According to r2SCAN+rVV10, NaIn3Cl4 (space group R3m) has an E_form of -1.22 eV/atom. At the r2SCAN level, AcLa2Po3 (space group P-3m1) shows an E_form of -1.47 eV/atom. At the HSE06 level, Ca6N2PbSe (space group Fm-3m) shows an E_form of -1.09 eV/atom. According to r2SCAN, Al2Co2Si (space group P-3m1) has an E_form of -0.45 eV/atom. At the r2SCAN level, AuHg2 (space group I4/mcm) shows an E_form of 0.01 eV/atom. At the r2SCAN level, trirutile O6Ta2V shows an E_form of -2.97 eV/atom. At the r2SCAN level, TlCdO2 (space group P4/mmm) shows an E_form of -0.85 eV/atom. According to r2SCAN+U, B2GeNi5O10 (space group Pnma) has an E_form of -1.80 eV/atom. According to PBEsol, NiRb2Zn6 (space group P321) has an E_form of -0.06 eV/atom. At the r2SCAN level, chromium dinitride (CrN2) (space group P-6m2) shows an E_form of -0.33 eV/atom. According to r2SCAN+rVV10, Ba6CoO18Ta3Y2 (space group R-3) has an E_form of -3.30 eV/atom. At the r2SCAN level, Cu2HgSe4Ti (space group I-42m) shows an E_form of -0.58 eV/atom.